DFT results

| Compound | Space group | Case | Functional | Remark | Result |
|---|---|---|---|---|---|
| diffusion of the interstitial B in bulk fluorite NiSi2 | - | - | RPBE | not checked against measurements; some host atoms leave their sites in the lowest form | activation barrier for migration 0.18 eV |
| TaC | Fm-3m, #225 | Mg interstitial migration | RPBE on r2SCAN geometries | not checked against measurements | migration barrier in all three dimensions 1.59 eV; formation energy of the highest transition state for Mg migration, referenced to bulk Mg 11.32 eV |
| W2C | P-31m | Cd migration by the vacancy mechanism, on W's site, paired with a vacancy of W | r²SCAN | not checked against measurements; activation energies built on it missed their lab check | activation energy for migration within the (001) plane 3.36 eV; upper bound on the barrier to 3D long-range migration, E<sub>m</sub> 3.61 eV; highest transition-state energy among the impurity hops, referenced to the ground-state impurity–vacancy complex 3.36 eV |
| HfC | Fm-3m | Au migration by the vacancy mechanism, on C's site, paired with a vacancy of C | PBEsol on r2SCAN geometries | not checked against measurements; activation energies built on it missed their lab check | migration barrier in all three dimensions 3.79 eV; highest transition-state energy among the impurity hops, referenced to the ground-state impurity–vacancy complex 2.48 eV |
| ZrC | Fm-3m | Bi migration by the vacancy mechanism, on C's site, paired with a vacancy of C | PBEsol on r2SCAN geometries | not checked against measurements; activation energies built on it missed their lab check | migration barrier in all three dimensions 3.56 eV; highest transition-state energy among the impurity hops, referenced to the ground-state impurity–vacancy complex 2.70 eV |
| diffusion of the W self-interstitial along the (103)[010] symmetric tilt grain boundary in C11b WSi2 | - | - | r²SCAN | not checked against measurements; a path might leave an antisite behind; may depend on the cell's width | migration energy along [-301] 4.17 eV; lowest-direction migration energy relative to bulk 0.74 eV; migration barrier in the easiest direction minus the bulk's, plus the segregation energy -2.56 eV |
| ZrSi<sub>2</sub> | Cmcm, #63 | Cr interstitial migration, axis convention c < a < b | r²SCAN | not checked against measurements | activation energy for migration within the (010) plane 3.30 eV; upper bound on the barrier to 3D long-range migration, E<sub>m</sub> 5.81 eV; formation energy of the highest transition state for Cr migration, referenced to bulk Cr 3.87 eV |
| AuAl<sub>2</sub> | Fm-3m, #225 | vanadium diffusing by the vacancy mechanism, Al-site substitutional–vacancy pair, vacancy also on the Al site | r²SCAN | not checked against measurements; activation energies built on it missed their lab check | migration barrier in all three dimensions 1.14 eV; highest transition-state energy among the impurity hops, referenced to the ground-state impurity–vacancy complex 1.10 eV |